Simulation summary

Within r2SCAN+rVV10, the reaction Hf* + 4 F* + 2 Al(CH3)3(g) → Hf vacancy + HfF2(CH3)2(g) + 2 AlF(CH3)2(g) at a top Hf atom (originally bonded to 6 F) on amorphous HfOF2 model (1.39 nm² cell) (remark: this method missed its lab check on which materials etch; one site of one small amorphous model) is found to have a net reaction energy per atom removed of 3.31 eV.
An O atom (bonded to 3 In and 1 Ga at 1.82 to 2.35 Å) in amorphous In-Ga-Zn oxide (In:Ga:Zn = 4:2:3) (defect-free, quenched sample 1) was studied in r2SCAN with semicore states (remark: such values missed their lab check; a learned potential made the glass), where its C_Q (e²qQ/h) of ¹⁷O equals -2.70 MHz.
Within rev-vdW-DF2 on r2SCAN+rVV10 geometries, one CH4 molecule in amorphous SiO2 of ordinary density, built by bond switching (at one cell's lowest site, centred 3.25 Å from the nearest atom of the undisturbed glass, closest contact H to O 2.41 Å) (remark: not checked against measurements; the glass is a bond-switching model) is found to have an insertion energy (from the gas phase, negative when bound) of -0.26 eV.
Within PBE0-D3(BJ)/SMD//B3LYP-D4, the aqueous SiH(GeH3)2-GeH3 + HF2⁻ reaction (Si–Ge cleavage, SiGe cluster model) (3 further explicit waters, etchant at 1 mol/L, associative path) (remark: this method missed its lab check; the change with temperature is unreliable; rough, as its top isn't a saddle; ωB97M-V's barriers for Ge and SiGe are far above those from measured etch rates) is found to have a per-bond log10 TST rate (rate in s⁻¹) for 1 M etchant at T = 80 °C of -4.0.
Within LDA on r2SCAN+rVV10 geometries, a Pbcn SnO2 (001) slab model (α-PbO2 prototype, 5 cation layers, no substrate) (indexed on a 4.7 × 5.7 × 5.2 Å cell, bare) (remark: not checked against measurements) is found to have a γ_surf (mean of both faces) of 1.78 J m⁻², a relative energy with respect to the bulk rutile phase (P42/mnm) of 636.9 meV per cation, a ΔE_bulk of the parent crystal vs. rutile (P42/mnm) of 36.8 meV per cation and a size of the vacuum-level shift from one face to the other of 0.00 eV.
the gas-phase reaction Mo(NMe2)4 + NH3 → Mo(NH2)(NMe2)3 + HNMe2 was studied in PBE0-D3(BJ) (remark: not checked against measurements), where its molar enthalpy of reaction, Δ_rH_m, at 298 K equals 22.3 kJ/mol and its entropy of reaction, ΔS_rxn (T = 298 K, P = 1 bar) equals 35 J/(mol K).
Within HSE06 on r2SCAN geometries, an interstitial Li atom in amorphous hydrogenated silicon carbonitride, a-SiCN:H, containing 39 at.% H (charge 0, mean over cells' lowest sites) (remark: not checked against measurements; the glass is a bond-switching model; charge or spin leaves the guest in some cells; the glass settled further in some cells) is found to have a solution energy with a gas-phase Li atom as reference of -1.18 eV.
Vanadium at the gallium position in wurtzite GaN [P63mc, hexagonal] (with the pure elements as reservoirs) was studied in HSE (remark: a hybrid suits this metal reservoir poorly; not checked against measurements), where its energy of defect formation with the Fermi level at the gap centre equals -0.79 eV, its equilibrium charge state for a mid-gap Fermi level equals 1 e, its formation energy E_f of the defect with charge +2 for a Fermi level at the top of the valence band equals -3.40 eV, its formation energy E_f of the defect with charge +1 for a Fermi level at the top of the valence band equals -2.40 eV and its formation energy E_f of the defect with charge 0 for a Fermi level at the top of the valence band equals -0.69 eV.